{"formula": "low-density non-crystalline InGaZnO₄ (mass density 5.53 g/cm³)", "case": "Ga atom (bonded to 4 O; 3.36 Å from the defect) at interstitial H (charge -1; as H on metal; nearest metals Ga at 1.5 Å, Ga at 2.5 Å, Ga at 2.6 Å, Zn at 3.2 Å and Ga at 3.4 Å)", "xc": "DFT (r2SCAN)", "remark": "such values missed their lab check; a learned potential made the glass; usually not the lowest form at this charge; includes a lasting rearrangement of the glass", "⁷¹Ga NMR quadrupolar coupling parameter C_Q [MHz]": -21.6, "asymmetry parameter η of the electric field gradient tensor": 0.85}